Computed values

| Formula | Case | Theory | Remark | log10 A (s⁻¹), reaction from the adsorbed state, 250 °C | log10(k/s⁻¹) from the adsorbed state at 250 °C |
|---|---|---|---|---|---|
| Cu(111) (clean surface) | reaction Ru(tmm)(CO)3 → Ru(tmm)(CO)2* + CO* (Ru(tmm)(CO)3 = tricarbonyl(trimethylenemethane)ruthenium) at a full inhibitor layer of 1,2,4-triazole (bound by triazole → C2H2N3* + ½ H2; 5.4 per nm²), less one molecule per cell,, 10 Pa gas pressure, 1.48 nm² cell | transition-state theory on r2SCAN+rVV10 | not checked against measurements; a spectator ligand has slipped on or left its metal; from a constrained structure, not a true saddle; the inhibitors move aside, over an unknown barrier; with estimated vibrations | 12.6 | -2.4 |